crystal & space group & system & method & result \\
\hline
Ag$_{14}$GaGe & #38 & neutral N interstitial, 32-atom cell, chemical potentials of the pure elements & r2SCAN & E$_{form}$ 1.85 eV \\
Ba$_4$Sb$_3$As & #1 & - & PET-OMat-S (machine-learned potential) & volume per atom 39.5 A^3/atom \\
CaZnO2 & Pnma & - & DD-RSH-CAM & calculated widest gap in the density of states around E$_F$ 5.201 eV; calculated HOMO-LUMO gap 5.201 eV \\
Na$_2$CN$_2$ (disodium cyanamide) & #12 & (100) face, d$_{slab}$ = 7.1 Å & PBEsol & VBM depth below vacuum 4.02 eV \\